According to BEEF-vdW, La2RhAgBi4 (space group P-4m2, tetragonal) has a density of states N(E) averaged over approximately EF ± 0.4 eV of 0.673 states/eV per atom. According to r²SCAN+rVV10, CrMnPd6 (space group P4/mmm) has a density of states N(E) averaged over approximately EF ± 0.4 eV of 1.064 states/eV per atom, a spin polarisation in the vicinity of the Fermi level of 22.42 % and a largest local magnetic moment (spin contribution) of 4.283 μB. According to DFT-PBEsol, Zr substituting for Hf (site 1 of 2) in Hf3Ti5N8 (space group R-3m) (16.7% Zr) has a density of states N(E) averaged over approximately EF ± 0.4 eV of 0.374 states/eV per atom. According to DFT (LDA), antimony at the selenium position (2-fold site) in Ag2TeSe4 (space group Pbam, orthorhombic) (1 out of 16) (remark: doubtful: the cells may differ in a second way, such as a distortion that only some of them made, so their differences needn't come from the stated change) has a density of states N(E) averaged over approximately EF ± 0.4 eV of 0.411 states/eV per atom. According to r²SCAN+SOC, neutral antisite aluminum on the magnesium sublattice in Mg3Y3PtCuAl (space group P3, trigonal) (27-atom supercell) has a density of states N(E) averaged over approximately EF ± 0.4 eV of 0.591 states/eV per atom. At the rVV10 level, Ti3Sn6S6P2Se10 (space group P1, triclinic) (small pair separation) shows a density of states N(E) averaged over approximately EF ± 0.4 eV of 0.485 states/eV per atom and an E(pair) − E(isolated defects) of -0.003 eV. According to DFT-r2SCAN, the neutral titanium vacancy (15-fold site) in Ti3Ni2Si3 (space group Cmcm, orthorhombic) (48-atom supercell) has a density of states N(E) averaged over approximately EF ± 0.4 eV of 0.618 states/eV per atom. At the DFT-r2SCAN level, a neutral Cr vacancy in CrIr3 (space group P63/mmc) (24-atom cell) shows a density of states N(E) averaged over approximately EF ± 0.4 eV of 0.836 states/eV per atom, a spin polarisation in the vicinity of the Fermi level of 23.72 % and a largest local magnetic moment (spin contribution) of 2.112 μB. At the optB88-vdW level, Sb substituting for Te (site 3 of 3) in ZrMoSeTe3 (space group P3m1) (1 in 12) shows a density of states N(E) averaged over approximately EF ± 0.4 eV of 0.509 states/eV per atom. At the DFT-r2SCAN level, a neutral Pd vacancy (12-fold site) in CaYPd5Si2 (space group P4/mmm) (36-atom cell) shows a density of states N(E) averaged over approximately EF ± 0.4 eV of 0.447 states/eV per atom. According to DFT-HSE06, the neutral palladium vacancy (site 2 of 4) in Y2TiPd9 (space group P4/mmm, tetragonal) (24-atom supercell) has a density of states N(E) averaged over approximately EF ± 0.4 eV of 0.243 states/eV per atom. At the DFT-HSE06 level, neutral antisite nickel on the palladium sublattice in ScPdNiGa (space group F-43m, cubic) (32-atom supercell) shows a density of states N(E) averaged over approximately EF ± 0.4 eV of 0.432 states/eV per atom.